Simulation summary

Th2N2S (space group I4/mmm) by r²SCAN (remark: doubtful: two programs disagree under PBEsol) => birefringence (extraordinary less ordinary index) -0.184
LaAlO3 (space group I4/mcm) by PBE (remark: doubtful) => birefringence (extraordinary less ordinary index) 0.035
CdI2-type MgBr2, +0.5% biaxial strain parallel to (0001) by PBE+D3(BJ) (remark: doubtful) => birefringence (extraordinary less ordinary index) -0.093
CdCl2 (space group R-3m) by PBE+D3(BJ) (remark: doubtful) => birefringence (extraordinary less ordinary index) -0.178
CaPdF6 (space group R-3) by PBE (remark: doubtful) => birefringence (extraordinary less ordinary index) 0.034
Li2ZrTeO6 (space group R3), -0.8% biaxial strain in the (0001) plane by PBE (remark: doubtful) => birefringence (extraordinary less ordinary index) 0.063
K2TeO3 (space group P-3) by PBEsol (remark: doubtful) => birefringence (extraordinary less ordinary index) -0.065
tetragonal BaO2 (space group I4/mmm) by PBEsol (remark: doubtful) => birefringence (extraordinary less ordinary index) 0.078
MgB2Cl8 (space group P-3m1) by PBE+D3(BJ) (remark: doubtful) => birefringence (extraordinary less ordinary index) -0.048
zincblende CdS by LDA => birefringence (extraordinary less ordinary index) 0.000; vs experiment: CdS (P63mc): size of the birefringence = 0.017 (single crystal, at 1400 nm)
SrTiO3 (space group P4mm) by PBEsol (remark: doubtful) => birefringence (extraordinary less ordinary index) -0.032; vs experiment: SrTiO3 (phase not stated): size of the birefringence = 0.001 (single crystal, 99% 18O-substituted, ferroelectric, approximate low-temperature maximum, zero field, rotating analyzer)
LuSiGeNbO8 (space group I-4m2) by PBE (remark: doubtful) => birefringence (extraordinary less ordinary index) 0.095